Simulation summary

triclinic C<sub>15</sub>H<sub>13</sub>N<sub>3</sub>OS<sub>2</sub> in P-1, triclinic by r²SCAN+rVV10 => electric field gradient V<sub>zz</sub> at O -15.7 ×10²¹ V/m², electric field gradient asymmetry η at the oxygen nucleus 0.12, absolute value of eQV_zz/h at the oxygen nucleus 9.72 MHz, highest O NQR frequency 2.91 MHz
tetragonal Ca<sub>2</sub>IrIn<sub>8</sub> in P4/mmm, tetragonal by r2SCAN => electric field gradient V<sub>zz</sub> at Ca 0.18 ×10²¹ V/m², electric field gradient asymmetry η at the calcium nucleus 0.00, absolute value of eQV_zz/h at the calcium nucleus 0.179 MHz, highest Ca NQR frequency 0.038 MHz
orthorhombic RbMnHfS<sub>3</sub> in Cmcm, orthorhombic by r2SCAN => computed bandgap 0.00 eV
monoclinic Hg<sub>2</sub>As<sub>3</sub>Br in C2/c, monoclinic by r²SCAN+rVV10 => Bader volume averaged over Hg sites 25.0 Å3, Bader volume averaged over As sites 23.3 Å3, Bader volume averaged over Br sites 32.6 Å3
monoclinic Cu<sub>6</sub>AuZn<sub>2</sub> in C2/m, monoclinic by r2SCAN => absorptive part of the interband relative permittivity at 3 eV 7.6, absorptive part of the interband relative permittivity at 5 eV 5.2
ZrCrAl in Imma by r2SCAN => formation energy per atom -0.30 eV per atom
Ba6Pd2Cu in C2/m by r²SCAN+rVV10 => G 5.8 GPa, Young's modulus E 15.1 GPa, Poisson coefficient 0.30, mass per unit volume 4.54 g cm⁻³, bulk modulus 12.0 GPa, elastic anisotropy index Aᵁ 0.74
triclinic C<sub>10</sub>H<sub>12</sub>Br<sub>2</sub>CuN<sub>4</sub>O<sub>2</sub> in P-1, triclinic by r²SCAN+rVV10 => electric field gradient V<sub>zz</sub> at Cu -7.68 ×10²¹ V/m², electric field gradient asymmetry η at the copper nucleus 0.01, absolute value of eQV_zz/h at the copper nucleus 40.9 MHz, highest Cu NQR frequency 20.4 MHz, electric field gradient V<sub>zz</sub> at O 16.8 ×10²¹ V/m², electric field gradient asymmetry η at the oxygen nucleus 0.57
YInGe2 in P4/mmm by r2SCAN => L* 86, CIELAB red-green coordinate a* 3, CIELAB b* 3, chroma C* 4
triclinic C<sub>11</sub>H<sub>17</sub>NO<sub>3</sub>S in P-1, triclinic by r²SCAN+rVV10 => distance to the convex hull 161 meV per atom, atomization energy per atom 4.53 eV per atom, mass per unit volume 1.42 g cm⁻³
tetragonal MoPd<sub>6</sub>Au in P4/mmm, tetragonal by r2SCAN => Mo 4d orbital occupancy per atom 4.9, centroid of the occupied Mo 4d PDOS (E<sub>F</sub> = 0) -3.21 eV, Pd 4d orbital occupancy per atom 9.3, centroid of the occupied Pd 4d PDOS (E<sub>F</sub> = 0) -2.93 eV, Au 5d orbital occupancy per atom 9.7, centroid of the occupied Au 5d PDOS (E<sub>F</sub> = 0) -4.03 eV
monoclinic Rb<sub>2</sub>YNp<sub>3</sub>O<sub>12</sub> in C2/m, monoclinic by r2SCAN => shortest Np–O bond length 1.92 angstrom, shortest Y–O bond length 2.24 angstrom, shortest Rb–O bond length 3.11 angstrom